Computed values

When an H atom (neighbours In at 1.88 Å (which has 5 O), Ga at 2.08 Å (3 O), In at 2.32 Å (3 O); nearest O at 2.72 and 2.74 Å) at an O vacancy holding one H (charge 0; as H on metal; the missing O was bonded to 2 In and 1 Ga; nearest metals In at 2.0 Å, In at 2.1 Å, Ga at 2.2 Å, Ga at 3.4 Å and In at 3.5 Å) in a-InGaZnO4 (cooling rate 270 K/ps) is calculated with LAK on r2SCAN geometries (remark: not checked against measurements; a learned potential made the glass; the structure isn't a minimum in HSE06; this form is never the stable one in HSE06), the Fermi contact term of the ¹H hyperfine interaction is 159 MHz, the smallest-magnitude principal value of the ¹H hyperfine tensor is 152 MHz, the principal value of A(¹H) with the second-largest magnitude is 152 MHz and the ¹H hyperfine interaction along the principal axis of strongest coupling is 173 MHz.